reaction AlH(CH3)* → Al(CH3)* + H* on θ-CuAl2(101) by non-spin-polarized r2SCAN+rVV10//rev-vdW-DF2 (remark: the same calculation in rev-vdW-DF2 missed its lab check; these minima needn't be the lowest) -> E_a (forward, from the last local minimum before the TS) 0.156 eV, reverse barrier from the local minimum just after the transition state 0.479 eV